HfTiS4, sheet, on the lattice of HfTiSe4
functional: r²SCAN
electron affinity (EA): 5.72 eV

ordered SnS1.5Se0.5, 2D slab
functional: GGA-PBE
remark: doubtful
electron affinity (EA): 4.95 eV

Bi2SnTe4, 2D slab
functional: r²SCAN
electron affinity (EA): 4.28 eV

BiSbSe3, 2D slab, -2% uniaxial strain along the shortest lattice vector
functional: DFT-LDA
remark: doubtful
electron affinity (EA): 5.16 eV

ordered GeSe0.5Te0.5, 2D slab, biaxial strain ε_∥ = +6%
functional: rev-vdW-DF2
electron affinity (EA): 4.13 eV

ordered W0.5Mo0.5Se2, 2D slab, biaxial strain ε_∥ = +4%
functional: revTPSS
electron affinity (EA): 4.41 eV

Ge2SbAlS5, 2D slab
functional: HSE
remark: doubtful
electron affinity (EA): 4.04 eV

ZnPb2O3, sheet, on the lattice of ZnSn2O3
functional: GGA-PBE
electron affinity (EA): 2.18 eV